amorphous ternary oxide containing gallium and zinc in a mole ratio of 5 to 1, Ga atom (bonded to 5 O; 3.88 Å from the defect) at an O vacancy (charge 0; the missing O was bonded to 3 Ga; nearest metals Ga at 1.5 Å, Ga at 1.6 Å, Ga at 2.2 Å, Ga at 3.1 Å and Zn at 3.5 Å)
functional: LAK on r2SCAN geometries
remark: such values missed their lab check; a learned potential made the glass
quadrupole coupling C_Q of ⁷¹Ga: -18.6 MHz

amorphous ternary oxide containing indium and gallium in a mole ratio of 1 to 1, Ga atom (with a share of the trapped electrons; neighbours O at 1.84, 1.94 and 2.02 Å; nearest metal In at 2.79 Å; 4.09 Å from the defect) at an O vacancy holding one H (charge -1; as H on metal; the missing O was bonded to 1 In and 2 Ga; nearest metals Ga at 1.7 Å, In at 2.0 Å, Ga at 3.0 Å, Ga at 3.5 Å and Ga at 3.5 Å)
functional: r2SCAN
remark: such values missed their lab check; a learned potential made the glass; it may ionize in a larger cell; metals trap two of the electrons, and in HSE06 such forms are almost never as stable as charge +1; includes a lasting rearrangement of the glass
quadrupole coupling C_Q of ⁷¹Ga: -22.2 MHz
field-gradient asymmetry η: 0.87

amorphous ternary oxide containing indium and gallium in a mole ratio of 1 to 2, Ga atom (bonded to 4 O; to 5 O without the defect; 2.53 Å from the defect) at an O vacancy holding two H (charge +2; as one H on metal and a hydroxyl; the missing O was bonded to 1 In and 2 Ga; nearest metals Ga at 1.9 Å, In at 2.2 Å, Ga at 2.5 Å, Ga at 2.8 Å and Ga at 3.6 Å)
functional: LAK on r2SCAN geometries
remark: such values missed their lab check; a learned potential made the glass
quadrupole coupling C_Q of ⁷¹Ga: 31.2 MHz

a-InGaZnO (In:Ga:Zn = 3:2:1), Ga atom (bonded to 4 O; 3.96 Å from the defect) at interstitial H (charge -1; as H on metal; nearest metals Zn at 1.6 Å, In at 1.9 Å, In at 2.8 Å, Ga at 3.1 Å and In at 3.4 Å)
functional: LAK on r2SCAN geometries
remark: such values missed their lab check; a learned potential made the glass; usually not the lowest form at this charge; includes a lasting rearrangement of the glass
quadrupole coupling C_Q of ⁷¹Ga: 16.4 MHz

amorphous ternary oxide containing indium and gallium in a mole ratio of 1 to 5, Ga atom (with a share of the trapped electrons; neighbours O at 1.89, 1.94 and 1.96 Å; nearest metal Ga at 2.55 Å; 1.41 Å from the defect) at an O vacancy (charge 0; the missing O was bonded to 3 Ga; nearest metals Ga at 1.4 Å, Ga at 1.7 Å, Ga at 2.8 Å, Ga at 3.1 Å and Ga at 3.3 Å)
functional: r2SCAN
remark: such values missed their lab check; a learned potential made the glass; includes a lasting rearrangement of the glass; the sign means little, as η is near 1
quadrupole coupling C_Q of ⁷¹Ga: 19.1 MHz
field-gradient asymmetry η: 0.89

a-InGaZnO (In:Ga:Zn = 2:3:1), Ga atom (bonded to 4 O at 1.80 to 2.02 Å), no defects, quench #6
functional: r2SCAN with semicore states
remark: such values missed their lab check; a learned potential made the glass
quadrupole coupling C_Q of ⁷¹Ga: 37.5 MHz

amorphous Ga2O3, Ga atom (bonded to 5 O; 3.83 Å from the defect) at an O vacancy (charge +2; the missing O was bonded to 3 Ga; nearest metals Ga at 1.7 Å, Ga at 2.0 Å, Ga at 2.8 Å, Ga at 3.3 Å and Ga at 3.3 Å)
functional: HSE06 on r2SCAN geometries
remark: such values missed their lab check; a learned potential made the glass; includes a lasting rearrangement of the glass; the sign means little, as η is near 1
quadrupole coupling C_Q of ⁷¹Ga: -17.1 MHz

amorphous ternary oxide containing gallium and zinc in a mole ratio of 2 to 1, Ga atom (bonded to 4 O; 3.98 Å from the defect) at interstitial H (charge +1; as a hydroxyl; nearest metals Zn at 2.3 Å, Ga at 2.4 Å, Zn at 2.8 Å, Ga at 3.0 Å and Ga at 3.1 Å)
functional: HSE06 on r2SCAN geometries
remark: such values missed their lab check; a learned potential made the glass
quadrupole coupling C_Q of ⁷¹Ga: 15.5 MHz

a-InGaZnO (In:Ga:Zn = 3:1:1), Ga atom (bonded to 5 O; to 4 O without the defect; 2.74 Å from the defect) at interstitial H (charge -1; as a hydroxyl; nearest metals Ga at 2.5 Å, In at 2.7 Å, Ga at 2.7 Å, In at 2.9 Å and Ga at 3.1 Å)
functional: LAK on r2SCAN geometries
remark: such values missed their lab check; a learned potential made the glass; it may ionize in a larger cell; metals trap two of the electrons, and in HSE06 such forms are almost never as stable as charge +1; includes a lasting rearrangement of the glass
quadrupole coupling C_Q of ⁷¹Ga: 19.5 MHz

amorphous ternary oxide containing gallium and zinc in a mole ratio of 1 to 1, Ga atom (bonded to 4 O at 1.80 to 1.88 Å) (the higher in coupling of 2 such), no defects, quench #6
functional: LAK on r2SCAN geometries
remark: such values missed their lab check; a learned potential made the glass; the sign means little, as η is near 1
quadrupole coupling C_Q of ⁷¹Ga: -10.7 MHz

a-InGaZnO (In:Ga:Zn = 1:4:1), Ga atom (bonded to 5 O at 1.87 to 2.04 Å), no defects, quench #5
functional: LAK on r2SCAN geometries
remark: such values missed their lab check; a learned potential made the glass
quadrupole coupling C_Q of ⁷¹Ga: 4.6 MHz

amorphous ternary oxide containing gallium and zinc in a mole ratio of 1 to 5, Ga atom (bonded to 4 O; 3.54 Å from the defect) at an O vacancy (charge +2; the missing O was bonded to 4 Zn; nearest metals Zn at 2.0 Å, Zn at 2.2 Å, Zn at 2.6 Å, Zn at 2.9 Å and Zn at 3.3 Å)
functional: HSE06 on r2SCAN geometries
remark: such values missed their lab check; a learned potential made the glass
quadrupole coupling C_Q of ⁷¹Ga: -15.9 MHz

a-InGaZnO (In:Ga:Zn = 2:1:3), Ga atom (with a share of the trapped electrons; neighbours O at 1.84, 1.87 and 1.90 Å; nearest metal Zn at 2.45 Å; 2.87 Å from the defect) at an O vacancy holding one H (charge -1; as H on metal; the missing O was bonded to 2 In and 2 Zn; nearest metals In at 2.2 Å, In at 2.3 Å, Zn at 2.4 Å, Ga at 2.9 Å and Zn at 3.0 Å)
functional: r2SCAN
remark: such values missed their lab check; a learned potential made the glass; it may ionize in a larger cell; metals trap two of the electrons, and in HSE06 such forms are almost never as stable as charge +1; the sign means little, as η is near 1
quadrupole coupling C_Q of ⁷¹Ga: 14.9 MHz
field-gradient asymmetry η: 0.87

a-InGaZnO (In:Ga:Zn = 1:1:4), Ga atom (bonded to 4 O; 2.89 Å from the defect) at interstitial H (charge +1; as a hydroxyl; nearest metals Zn at 2.4 Å, Zn at 2.4 Å, Zn at 2.5 Å, Zn at 2.7 Å and In at 2.7 Å)
functional: r2SCAN
remark: such values missed their lab check; a learned potential made the glass
quadrupole coupling C_Q of ⁷¹Ga: 12.4 MHz
field-gradient asymmetry η: 0.62

a-InGaZnO (In:Ga:Zn = 1:2:1), Ga atom (bonded to 5 O at 1.85 to 2.10 Å), no defects, quench #7
functional: r2SCAN with semicore states
remark: such values missed their lab check; a learned potential made the glass
quadrupole coupling C_Q of ⁷¹Ga: -12.3 MHz